First-principles data

When LuCrO$_4$ [I4$_1$22] is calculated with r²SCAN+U, the vibrational free energy (50 K) is 69 meV/atom, the vibrational free energy (100 K) is 67 meV/atom, the vibrational free energy (200 K) is 57 meV/atom, the vibrational free energy (298 K) is 39 meV/atom, the vibrational free energy (600 K) is -50 meV/atom and the vibrational free energy (1000 K) is -224 meV/atom.
We ran r²SCAN+U+rVV10 on CsNiBr$_3$ [P6$_3$/mmc] and found that its vibrational free energy (50 K) is 18 meV/atom, its vibrational free energy (100 K) is 10 meV/atom, its vibrational free energy (200 K) is -20 meV/atom, its vibrational free energy (298 K) is -62 meV/atom, its vibrational free energy (600 K) is -234 meV/atom and its vibrational free energy (1000 K) is -522 meV/atom.
We ran r²SCAN+rVV10 on CsYZnTe3 [Cmcm] and found that its vibrational free energy (50 K) is 17 meV/atom, its vibrational free energy (100 K) is 9 meV/atom, its vibrational free energy (200 K) is -22 meV/atom, its vibrational free energy (298 K) is -65 meV/atom, its vibrational free energy (600 K) is -240 meV/atom and its vibrational free energy (1000 K) is -533 meV/atom.
When lambda-MnO$_2$ is calculated with r²SCAN+U, the vibrational free energy (50 K) is 83 meV/atom, the vibrational free energy (100 K) is 82 meV/atom, the vibrational free energy (200 K) is 77 meV/atom, the vibrational free energy (298 K) is 67 meV/atom, the vibrational free energy (600 K) is 3 meV/atom and the vibrational free energy (1000 K) is -136 meV/atom.
We ran r²SCAN+rVV10 on 3R-MoTe2 [R3m] and found that its vibrational free energy (50 K) is 29 meV/atom, its vibrational free energy (100 K) is 24 meV/atom, its vibrational free energy (200 K) is 4 meV/atom, its vibrational free energy (298 K) is -28 meV/atom, its vibrational free energy (600 K) is -167 meV/atom and its vibrational free energy (1000 K) is -412 meV/atom.
When MgCrN$_2$ [P6$_3$/mmc] is calculated with r²SCAN, the vibrational free energy (50 K) is 88 meV/atom, the vibrational free energy (100 K) is 88 meV/atom, the vibrational free energy (200 K) is 84 meV/atom, the vibrational free energy (298 K) is 76 meV/atom, the vibrational free energy (600 K) is 18 meV/atom and the vibrational free energy (1000 K) is -112 meV/atom.
When Zn$_2$MoO$_4$(SeO$_3$) [P2$_1$] is calculated with r²SCAN, the vibrational free energy (50 K) is 66 meV/atom, the vibrational free energy (100 K) is 64 meV/atom, the vibrational free energy (200 K) is 52 meV/atom, the vibrational free energy (298 K) is 31 meV/atom, the vibrational free energy (600 K) is -66 meV/atom and the vibrational free energy (1000 K) is -249 meV/atom.
We ran r²SCAN on AgTeO$_3$ [P2$_1$/m] and found that its vibrational free energy (50 K) is 56 meV/atom, its vibrational free energy (100 K) is 52 meV/atom, its vibrational free energy (200 K) is 37 meV/atom, its vibrational free energy (298 K) is 13 meV/atom, its vibrational free energy (600 K) is -97 meV/atom and its vibrational free energy (1000 K) is -300 meV/atom.
When TaN [P$\bar{6}$2m] is calculated with r²SCAN, the vibrational free energy (50 K) is 74 meV/atom, the vibrational free energy (100 K) is 73 meV/atom, the vibrational free energy (200 K) is 65 meV/atom, the vibrational free energy (298 K) is 49 meV/atom, the vibrational free energy (600 K) is -31 meV/atom and the vibrational free energy (1000 K) is -192 meV/atom.
When Li$_2$B$_4$O$_7$ [I4$_1$cd] is calculated with r²SCAN, the vibrational free energy (50 K) is 120 meV/atom, the vibrational free energy (100 K) is 120 meV/atom, the vibrational free energy (200 K) is 115 meV/atom, the vibrational free energy (298 K) is 107 meV/atom, the vibrational free energy (600 K) is 54 meV/atom and the vibrational free energy (1000 K) is -63 meV/atom.
When Fe$_2$SeS [P4mm] is calculated with r²SCAN+rVV10, the vibrational free energy (50 K) is 37 meV/atom, the vibrational free energy (100 K) is 33 meV/atom, the vibrational free energy (200 K) is 17 meV/atom, the vibrational free energy (298 K) is -10 meV/atom, the vibrational free energy (600 K) is -134 meV/atom and the vibrational free energy (1000 K) is -358 meV/atom.
When Gd2SnS5 [Pbam] is calculated with r²SCAN, the vibrational free energy (50 K) is 35 meV/atom, the vibrational free energy (100 K) is 32 meV/atom, the vibrational free energy (200 K) is 14 meV/atom, the vibrational free energy (298 K) is -13 meV/atom, the vibrational free energy (600 K) is -139 meV/atom and the vibrational free energy (1000 K) is -366 meV/atom.
We ran r²SCAN+U on CsNiPdF$_5$ [Imma] and found that its vibrational free energy (50 K) is 45 meV/atom, its vibrational free energy (100 K) is 41 meV/atom, its vibrational free energy (200 K) is 24 meV/atom, its vibrational free energy (298 K) is -2 meV/atom, its vibrational free energy (600 K) is -122 meV/atom and its vibrational free energy (1000 K) is -339 meV/atom.
When MgCN2 [I-42d] is calculated with r²SCAN, the vibrational free energy (50 K) is 110 meV/atom, the vibrational free energy (100 K) is 109 meV/atom, the vibrational free energy (200 K) is 101 meV/atom, the vibrational free energy (298 K) is 87 meV/atom, the vibrational free energy (600 K) is 14 meV/atom and the vibrational free energy (1000 K) is -132 meV/atom.
We ran r²SCAN+rVV10 on In3AsSe3 [Pmn21] and found that its vibrational free energy (50 K) is 24 meV/atom, its vibrational free energy (100 K) is 17 meV/atom, its vibrational free energy (200 K) is -9 meV/atom, its vibrational free energy (298 K) is -46 meV/atom, its vibrational free energy (600 K) is -205 meV/atom and its vibrational free energy (1000 K) is -474 meV/atom.
When Y$_2$SiO$_4$(CO$_3$) [P$\bar{1}$] is calculated with r²SCAN, the vibrational free energy (50 K) is 93 meV/atom, the vibrational free energy (100 K) is 92 meV/atom, the vibrational free energy (200 K) is 85 meV/atom, the vibrational free energy (298 K) is 72 meV/atom, the vibrational free energy (600 K) is 0.0 meV/atom and the vibrational free energy (1000 K) is -146 meV/atom.